Calculations on ordered In0.25Ga0.75Te (#143) with r²SCAN+rVV10 yield a mean atomic volume of 33.0 Å^3/atom.
Calculations on a (10-11)-oriented surface of Mo3Te3I (#148) with RPBE yield a DFT-RPBE adsorption energy E_ads of H of 0.29 eV, a RPBE E_ad(OH) of 0.32 eV and a RPBE adsorption energy of H relative to that of OH of -0.04 eV.
With DFT (PBEsol), we obtain for PbPtTe (#198) a crystal density of 12.16 g/cm3, a formation energy ΔE_cp relative to the most competing phases of -25 meV per atom and an electronic density of states at the Fermi level N(E_F) of 0.23 per eV per atom.
With r2SCAN meta-GGA, we obtain for CeHf3O8 (P-1) a crystal density of 9.10 g/cm3, a formation energy ΔE_cp relative to the most competing phases of 62 meV per atom and an atomization energy per atom of 7.53 eV/atom.